Task: estimate the PBE+D3(BJ) result for cubic InLi (#221) (remark: doubtful: it includes the strain energy of another functional's geometry).
Answer: relative energy E$_{rel}$ (reference: Fd$\bar{3}$m structure) -22.06 meV per atom

Task: estimate the WC result for GeO2 (Fm-3m).
Answer: relative energy E$_{rel}$ (reference: Fd$\bar{3}$m structure) 165.3 meV per atom

Task: estimate the GFN1-xTB (tight binding) result for inverse spinel MgGa2O4 (Imma).
Answer: relative energy E$_{rel}$ (reference: Fd$\bar{3}$m structure) -118.8 meV per atom